First-principles data

The (101) surface of BaCo2As2 [I4/mmm] (7.4 Å film) was studied in PW91, where its maximum atom-resolved spin moment equals 0.004 Bohr magnetons.